Simulation summary

Within r2SCAN, Na2La2Cu(BO3)3 (Amm2) is found to have a shear modulus of 36 GPa and a Young's modulus of 96 GPa.